First-principles data

Formula	Symmetry	Case	Theory	Remark	Result
alpha-Al2O3	R-3c	Mo on Al's site, net spin 1 μB at charge +2 and 2 μB at charge +1	HISS + one-dimensional multiphonon theory with HSE06 coupling	from an extrapolated curve; depends on where the coupling is taken; such values missed their lab check badly, and real capture can be far faster	direct non-radiative multiphonon capture cross-section for holes at 300 K, defect initially in charge state +1 6e-22 cm²
Si0.5Ge0.5(100)-(2×1):H, one H per dimer atom, with an F areal density of 4.9 nm⁻² replacing H	-	recoil ejection of Ge from the surface, kick along the outward normal to the Ge atom, which has 2 Ge-Si and 1 Ge-Ge bonds to the surface and lies 2.62 Å below the highest atom, 1.22 nm² cell at 0 K	PBEsol on r2SCAN geometries	not checked against measurements	unrelaxed removal energy of neutral Ge (all atoms fixed) 5.81 eV
Sb on Ru's site in amorphous Ru46W28N26	-	mean over sites	RPBE on r2SCAN geometries	not checked against measurements; a learned potential made the glass; only 1 site gave a value; sites were chosen for an easy hop of the host's atom	attractive interaction energy with a neighbouring Ru vacancy (negative if repulsive) 0.42 eV
F/Ag(100) with 12.0 F atoms nm⁻² adsorbed on the originally clean surface	-	cell area 1.33 nm²	r2SCAN+rVV10	a rebuilt layer, which a real surface needn't reach	avg. Bader charge of added F (bonded to 4 Ag, ≥1 of them > 0.6 Å above it) -0.72 e; d_avg(F–Ag) for introduced F bound to 4 Ag (the highest of them more than 0.6 Å above that F) 2.330 Å
bare Ti(0001)	-	surface Ti atom (bonded to H and 9 Ti, and to 2 O and C of the adsorbate; 0.5 Å above the adsorbate-free surface's top heavy atom) beside reacted acetylacetone (enol) (split into C5H7O (on Ti), O (on Ti) and H (on Ti)), coverage 0.84 per nm²	r2SCAN ΔSCF on r2SCAN+rVV10 geometries	its lab check passed, but had no case like this; other products may be lower	Ti 2p3/2 binding energy (referenced to the Fermi level, calibrated to one measured line) 454.25 eV; Ti 2p3/2 core-level shift with respect to the substrate line 0.52 eV; initial-state contribution to the Ti 2p3/2 core-level shift relative to the substrate peak 0.76 eV; final-state relaxation term in BE(Ti 2p3/2) − BE(substrate Ti 2p3/2) -0.24 eV
rutile germanium dioxide	-	gold interstitial	r2SCAN with HSE06 band edges	a lower state may be missing; spin-orbit coupling matters here, and is left out; less sure for a partly filled d or f shell; the host's gap may be too narrow	double donor level (2+/+) above Ev 1.96 eV; double donor level (2+/+) below Ec 1.80 eV
indium zinc oxide (amorphous, 1 In per 3 Zn)	-	O atom (neighbours Zn at 1.97 Å (which has 4 O), Zn at 2.01 Å (4 O), In at 2.10 Å (5 O), In at 2.34 Å (6 O)), no defects, quench #5, broadening = 1 eV, energy calibrated to expt. ZnO peak	r2SCAN with half a core hole	such values missed their lab check; a learned potential made the glass	O K-edge XANES onset energy at σ = 0.25 Mb 531.61 eV; O K-edge absorption centroid position in the 528–548 eV window 538.58 eV; O K-edge NEXAFS peak position (1st of 2) 533.5 eV; O K-edge XAS peak position (peak 2 of 2) 539.4 eV
gas-phase dissociative ionization e⁻ + La(NH2)(NMe2)2 → La(NMe2)2⁺ + NH2 + 2 e⁻	-	-	ωB97M-V//ωB97X-D3(BJ)	not checked against measurements	reaction threshold energy from thermochemistry at 0 K 8.60 eV